the monoanion [Bi(C2H5O7P2)(OH)(H2O)4]⁻ in water solution (pentagonal bipyramidal, singlet, ligand bound by 2 phosphoryl O, protonated at alcohol O and phosphoryl O; ligand, in any protonation state: 1-hydroxyethane-1,1-diphosphonate) was studied in B3LYP-D4/C-PCM with 12 explicit outer waters, where its mean length of the Bi–O bonds to the ligand's phosphoryl donors equals 2.305 Å, its mean bismuth–oxygen distance for coordinated OH⁻ equals 2.204 Å, its Bi–water bond distance (avg.) equals 2.701 Å, its number of hydrogen bonds donated to outer-sphere water molecules equals 8 and its number of hydrogen bonds donated to the solute by outer-shell water molecules equals 12.